Calculated properties

compound, space group, case, theory, remark, result, measured
calcium titanium manganese oxide (Ca2TiMnO6), P4/mmm, at a pressure of 12 GPa, LDA, not the ground state, length of lattice vector a 3.691 Å; cell length c 7.329 Å; D_calc 4.639 g/cc; average nearest-neighbor distance ⟨dNN⟩ 1.971 Å; d_min(O–first shell) 1.786 Å; first-shell O bond distance (max.) 1.878 Å, -
Ge3Si7, Cm, +1.5% shear deformation between [001] and [010], Tersoff (force field), -, total energy per atom referenced to zero strain 0.705 meV per atom; τ_shear 0.725 GPa, -
Al4PAs2Sb, Cm, -, PBE, -, D_calc 3.503 g/cc; average nearest-neighbor distance ⟨dNN⟩ 2.458 Å; length of lattice vector a 13.59 Å; b-axis length 4.099 Å; cell length c 7.097 Å; conventional unit cell angle β 100.0 degrees, -
TiPtS2Se2, P3m1, -, PBE+D3(BJ), -, DOS within ~0.2 eV of EF 0.351 states/eV per atom, -
In2GaTe2Se, Immm, at a pressure of 3 GPa, PBEsol+D3(BJ), -, theoretical band gap Eg 0.00 eV, -
LiNiO2, P4/mmm, -0.75% biaxial strain in the (110) plane, PBE, -, DOS within ~0.2 eV of EF 0.713 states/eV per atom; mean carrier speed at the Fermi energy 3.414 10⁵ m/s; electron spin polarization in an energy window around EF -6.85 %; largest on-site spin moment 0.099 Bohr magnetons; total energy per atom referenced to zero strain 1.077 meV per atom, -
magnesium zinc oxide (MgZnO2), Pmn2_1, -, LDA, -, compression modulus 140 GPa, -
NiV2O6, -, sheet, PBEsol, -, IP 6.07 eV, -
rhombohedral KNbO3, -, "+2% biaxial strain parallel to (0001), zero out-of-plane strain", CHGNet 0.3.0 (machine-learned potential), -, total energy per atom referenced to zero strain 7.559 meV per atom; half-trace of the in-plane stress tensor (compression negative) 4.135 GPa, -
Ba3NP, Pm-3m, -, PBE, -, volume 31.8 Å³/atom, -
gallium nitride (GaN), P-6m2, -, PET-OMat-S (machine-learned potential), -, energy difference ΔE with respect to the wurtzite phase 905.7 meV per atom, -
NaLi3H4, Pmmm, -, GW (G₀W₀@PBE), -, theoretical band gap Eg 5.29 eV, -
tungsten molybdenum telluride (WMo3Te8), Pmm2, -, TASK, doubtful, electron effective mass 0.52 m_e, -
Ga2AlAs3, Imm2, -, PBE+D4, -, volume 22.8 Å³/atom, -
calcium fluoride (CaF2), Pmc2_1, -, PBE, -, length of lattice vector a 3.539 Å; b-axis length 4.166 Å; cell length c 5.982 Å; D_calc 2.939 g/cc; average nearest-neighbor distance ⟨dNN⟩ 2.284 Å; d_min(Ca–first shell) 2.220 Å, "CaF2 (CaF2 type, Fm-3m): density = 3.18 g/cm³"
Ge3N4, P31c, +2% strain applied along the [0001] axis, PET-OMat-S+D3(BJ) (machine-learned potential), -, total energy per atom referenced to zero strain 4.077 meV per atom; longitudinal stress in uniaxial tension (+) or compression (−) 5.252 GPa, -